First-principles data

DFT-PBEsol gives LaVO3 (C2/m) (remark: doubtful: it relaxed to a cell whose proportions differ from the given one's by over 8%) a density of states within about 0.2 eV of the Fermi level of 0.748 states/eV per atom and a largest spin moment on one atom of 1.087 μB. As measured, LaVO3 (distorted perovskite) has an ordered moment of 1.3 μB (for V, 4.2 K, neutron diffraction). SevenNet-l3i5 (machine-learned potential) predicts that ZrNb3Pt8 (Immm) has a bulk modulus of 217 GPa. DFT (r2SCAN) gives V4NO (I41md) a theoretical band gap of 0.00 eV. DFT (r2SCAN) gives B8P6SbAs (Amm2) a hole mass (harmonic mean over directions) of 0.266 m_e. DFT (r2SCAN) predicts that ordered NbSe0.5S0.5 (Cm) (+2% biaxial strain in the (001) plane) has a volume of 17.2 Å³/atom. revTPSS gives VRe (Imma) a formation energy of -0.33 eV/atom. PET-OMat-S+D3(BJ) (machine-learned potential) predicts that antiperovskite Sr3GeO (Pnma) (+1.2% uniaxial strain along [010]) has an energy relative to the unstrained cell of 0.818 meV/atom and a uniaxial stress, positive in tension of 0.855 GPa. hybrid DFT (HSE06) gives YIrAl (P-62m) a density of states within about 0.2 eV of the Fermi level of 0.565 states/eV per atom. TPSS predicts that LuVNO (P4/mmm) (remark: doubtful: it includes the strain energy of another functional's geometry) has a formation energy of -1.93 eV/atom. PET-MAD-S 1.6 (machine-learned potential) gives Ga2As2Se3Te3 (P2/m) (-0.5% uniaxial strain along [010]) a volume of 26.1 Å³/atom. r2SCAN+D3(BJ) gives Ge3SSe3Te2 (P3m1) (-2.4% biaxial strain in the (0001) plane) (remark: doubtful) an energy relative to the unstrained cell of 9.521 meV/atom. hybrid DFT (HSE06) predicts that In2Al2PAs3 (Cmm2) has a longest distance from In to its first shell of neighbours of 2.612 Å.